crystal & symmetry & case & method & remark & result & experiment \\
\hline
KAlF2Cl2 & P4/mmm, no. 123 & - & PET-OMat-S (machine-learned potential) & without LO-TO splitting & highest optical phonon frequency at Γ 505 cm^-1 & - \\
SnSe2 (tin diselenide) & I-42d, no. 122 & - & HSE & - & calculated smallest valence-to-conduction band gap at the same k-point 2.210 eV & SnSe2 (CdI2 type, P-3m1): smallest direct gap = 1.97 eV (single crystal, 77 K, allowed direct transitions, optical absorption edge) \\
Ba3P2O8 & R-3m, no. 166 & +2.25% shear strain between [1-100] and [11-20] & HISS & - & calculated VBM–CBM gap 7.89 eV & - \\
Y2Sc & Cmcm & on the lattice of La2Sc & HSE & - & N(E) within ~0.4 eV of E_F 1.560 states/eV per atom & - \\
CaMgPt2Al & I-4m2, no. 119 & - & r²SCAN+SOC & - & N(E) within ~0.2 eV of E_F 0.366 states/eV per atom & - \\
Nb3Pd2 & I4/mmm, no. 139 & +3% biaxial strain in the (001) plane, other dimensions held & GGA-PBEsol & without LO-TO splitting & highest optical phonon frequency at Γ 217 cm^-1 & - \\
LuInTa2O8 & Cm, no. 8 & - & r²SCAN & - & softest optical mode frequency at q = 0 (negative if unstable) 60.55 cm^-1; orientationally averaged electronic relative permittivity ε_r,∞ 3.888; orientationally averaged refractive index in the long-wavelength limit 1.972 & - \\
EuZn3In & I4mm, no. 107 & - & SevenNet-l3i5 (machine-learned potential) & without LO-TO splitting & highest optical phonon frequency at Γ 167 cm^-1 & - \\
ordered MgS0.2Se0.8 & Immm, no. 71 & at 2 GPa & r²SCAN-L & - & V/N 19.1 Å3/atom & - \\
ordered Zr2NTe0.5Se0.5 & P-6m2, no. 187 & - & HISS & - & V/N 16.5 Å3/atom & - \\
B-vanadium pentoxide & C2/c, no. 15 & +4.5% biaxial strain in the (010) plane & sX-LDA & - & calculated VBM–CBM gap 2.46 eV & unstrained V2O5 (Pmmn): band gap = 2.3 eV \\
Ag3Al2GaSe6 & C2 & - & r²SCAN & - & average distance between Al and its 4 nearest neighbours 2.415 Å; average distance between Ga and its 4 nearest neighbours 2.436 Å & - \\
WF3 (tungsten trifluoride) & C2/m, no. 12 & - & r²SCAN+rVV10 & without LO-TO splitting & highest optical phonon frequency at Γ 607 cm^-1 & - \\
TiSi (titanium monosilicide) & P4/mmm, no. 123 & on the lattice of TiAl & optB88-vdW & doubtful & mean Fermi velocity ⟨v_F⟩ 4.115 10⁵ m/s & - \\
cubic zinc sulfide & - & +6.75% shear strain between [110] and [001] & r²SCAN & - & softest optical mode frequency at q = 0 (negative if unstable) 264.6 cm^-1; orientationally averaged electronic relative permittivity ε_r,∞ 5.464; orientationally averaged refractive index in the long-wavelength limit 2.338 & unstrained ZnS (zincblende, F-43m): electronic permittivity = 5.07, refractive index = 2.25 (at 10600 nm) \\
V6In2N & Fm-3m, no. 225 & - & GGA-PBEsol & - & N(E) within ~0.2 eV of E_F 0.964 states/eV per atom; c11 190.4 GPa; c12 191.9 GPa; c44 104.1 GPa & - \\